Ra2Ca2Bi2S [I4/mmm] | r2SCAN+rVV10 shifted to the HSE06 gap | long-wavelength refractive index 3.07 | electronic part of the relative permittivity (ε_el) 9.43 | 589 nm refractive index 3.76 | optical birefringence (λ → ∞) 0.139 | birefringence Δn at 589 nm 0.032 | direct absorption edge (α = 1 μm⁻¹) 1.04 eV
Y4Zr3O12 [P-1] | r2SCAN shifted to the HSE06 gap | long-wavelength refractive index 1.99 | electronic part of the relative permittivity (ε_el) 3.96 | 589 nm refractive index 2.02 | optical birefringence (λ → ∞) 0.037 | birefringence Δn at 589 nm 0.039 | Abbe number 44
NbNiIn [F-43m] | r2SCAN shifted to the HSE06 gap | long-wavelength refractive index 6.17 | electronic part of the relative permittivity (ε_el) 38.1 | 589 nm refractive index 4.36 | direct absorption edge (α = 1 μm⁻¹) 0.21 eV | theoretical optical absorption onset relative to E_g 0.11 eV | direct absorption edge (α = 10 μm⁻¹) 0.94 eV
KGdSeS [R3m] | r2SCAN+rVV10 shifted to the HSE06 gap | long-wavelength refractive index 2.25 | electronic part of the relative permittivity (ε_el) 5.05 | 589 nm refractive index 2.38 | optical birefringence (λ → ∞) 0.124 | birefringence Δn at 589 nm 0.170 | Abbe number 12
K5BiO5 [C2] | r2SCAN shifted to the HSE06 gap | long-wavelength refractive index 1.77 | electronic part of the relative permittivity (ε_el) 3.14 | 589 nm refractive index 1.85 | optical birefringence (λ → ∞) 0.117 | birefringence Δn at 589 nm 0.143 | direct absorption edge (α = 1 μm⁻¹) 2.90 eV
C12H8N6O2S2 [P-1] | r2SCAN+rVV10 shifted to the HSE06 gap | long-wavelength refractive index 2.07 | electronic part of the relative permittivity (ε_el) 4.29 | 589 nm refractive index 2.15 | optical birefringence (λ → ∞) 0.647 | birefringence Δn at 589 nm 1.131 | direct absorption edge (α = 1 μm⁻¹) 1.45 eV
AsSeI [P21/c] | r2SCAN+rVV10 shifted to the HSE06 gap | long-wavelength refractive index 3.05 | electronic part of the relative permittivity (ε_el) 9.33 | 589 nm refractive index 3.68 | optical birefringence (λ → ∞) 0.546 | birefringence Δn at 589 nm 1.119 | direct absorption edge (α = 1 μm⁻¹) 2.15 eV
C8H8N4S [P-1] | r2SCAN+rVV10 shifted to the HSE06 gap | long-wavelength refractive index 1.92 | electronic part of the relative permittivity (ε_el) 3.68 | 589 nm refractive index 2.00 | optical birefringence (λ → ∞) 0.565 | birefringence Δn at 589 nm 0.674 | Abbe number 14